According to r²SCAN, Rh2Ru3FeTi2B2 (P2/m) has a magnetic moment per atom of 0.03 μB per atom. When Rh2Ru3FeTi2B2 (P4/mbm) is measured, the saturation moment per atom is 0.17 μB (5 K, at 7 T).
According to r²SCAN, Ta2HfSc3N6 (Cmcm) has a magnetic moment per atom of 0.00 μB per atom.
According to r²SCAN, HfSc2N3 (C2/m) has a magnetic moment per atom of 0.00 μB per atom.
According to r²SCAN, sulvanite-type TaCu3Te4 has a magnetic moment per atom of 0.00 μB per atom.
According to r2SCANh, Mg2SnGeP4 (I-4) has a magnetic moment per atom of 0.00 μB per atom.
According to r2SCAN+rVV10, V4SrO9 (P4/n) has a magnetic moment per atom of 0.00 μB per atom.
At the r2SCAN+rVV10 level, La4Zn3Bi8 (I-42m) shows a magnetic moment per atom of 0.00 μB per atom.
According to r2SCAN+rVV10, AlAcO3 (Pm-3m) has a magnetic moment per atom of 0.00 μB per atom.
According to r²SCAN, lacunar spinel Mo4AlS8 (F-43m) (remark: the magnetic order is undecided) has a magnetic moment per atom of 0.08 μB per atom.
At the r²SCAN level, GaIrCa (Pnma) shows a magnetic moment per atom of 0.00 μB per atom.
According to r2SCAN+rVV10, TcIn36Te18Se17 (P3m1) (remark: the magnetic order is undecided) has a magnetic moment per atom of 0.04 μB per atom.
At the r²SCAN level, TiHf4N6 (Cmcm) (remark: the magnetic order is undecided) shows a magnetic moment per atom of 0.00 μB per atom.
According to r²SCAN, BiPbTl2 (P4/mmm) has a magnetic moment per atom of 0.00 μB per atom.
At the r2SCAN+rVV10 level, In31NbTe16Se32 (Cm) (remark: the magnetic order is undecided) shows a magnetic moment per atom of 0.03 μB per atom.
At the r²SCAN level, Ag3SbS4 (I-42m) shows a magnetic moment per atom of 0.00 μB per atom.
At the r2SCAN+rVV10 level, ZrAg2Te3 (C2/m) shows a magnetic moment per atom of 0.00 μB per atom.
According to r²SCAN, Zr2SbP (P6_3/mmc) has a magnetic moment per atom of 0.00 μB per atom.
According to r2SCAN+rVV10, Tl4Sc5 (P6_3/mcm) (remark: the magnetic order is undecided) has a magnetic moment per atom of 0.10 μB per atom.
At the r²SCAN level, NiCu2F9 (P321) (remark: the magnetic order is undecided) shows a magnetic moment per atom of 0.00 μB per atom.
According to r2SCAN+rVV10, ZnBiSb (C2/m) has a magnetic moment per atom of 0.00 μB per atom.
At the r²SCAN level, SrMg15B144N16 (R3m) shows a magnetic moment per atom of 0.00 μB per atom.
According to r²SCAN, ThCeN2 (R-3m) (remark: the magnetic order is undecided) has a magnetic moment per atom of 0.00 μB per atom.
According to r²SCAN, InAuBa3 (Fmmm) has a magnetic moment per atom of 0.00 μB per atom.
According to r²SCAN, YBrF2 (P2_1/m) has a magnetic moment per atom of 0.00 μB per atom.
According to r²SCAN, NiMo2P (P2_1/m) has a magnetic moment per atom of 0.00 μB per atom.
According to r2SCAN+rVV10, BaRu2Sb2 (I4/mmm) has a magnetic moment per atom of 0.00 μB per atom.
According to r²SCAN, Nb5Ge (Cmmm) has a magnetic moment per atom of 0.00 μB per atom.
According to r²SCAN, GaRh5Ti2 (Pbam) has a magnetic moment per atom of 0.00 μB per atom.
At the r²SCAN level, zavaritskite (BiOF) (P4/nmm) shows a magnetic moment per atom of 0.00 μB per atom.
At the r²SCAN level, Sc31RhAg32 (Im-3m) shows a magnetic moment per atom of 0.00 μB per atom.
According to r²SCAN, InBiS2 (R-3m) has a magnetic moment per atom of 0.00 μB per atom.
At the r2SCAN+rVV10 level, HgNi7C32O32 (R3) shows a magnetic moment per atom of 0.00 μB per atom.